First-principles data

HISS run on Te on Si's site near the interface of pseudomorphic Si0.75Ge0.25 on Si(001), site with 4 bonded Si neighbours, 2.0 Å into Si from interface 1 (remark: one site in one model; shallow levels aren't counted) finished: stable charge with the Fermi level at the VBM of Si0.75Ge0.25 = 2 e, stable charge with the Fermi level at the CBM of Si0.75Ge0.25 = 0.00 e
HISS run on S on Si's site with added H near the interface of SiO2 on Si0.75Ge0.25(001) strained to Si, in the Si₀.₇₅Ge₀.₂₅, 3.9 Å away from interface 1 (remark: one site in one model; shallow levels aren't counted) finished: stable charge with the Fermi level at the VBM of Si0.75Ge0.25 = 1 e, stable charge with the Fermi level at the CBM of Si0.75Ge0.25 = 0.00 e